{"formula": "Hg2GeO4", "sg": "Fddd", "xc": "r2SCAN+rVV10", "largest principal effective mass of holes [m0]": 3.71, "splitting between the top two valence bands at the VBM [eV]": 0.26, "minimum interband spacing to the next-higher band over near-edge electron states [eV]": 2.86, "closest approach in energy of the top valence band to the next lower band around the VBM [eV]": 0.00, "abs(Ec↑ − Ec↓) [eV]": 0.00, "abs(Ev↑ − Ev↓) [eV]": 0.00}
{"formula": "KPS3", "sg": "R3c, no. 161", "xc": "r2SCAN+rVV10", "cell volume per atom [Å3/atom]": 27.7}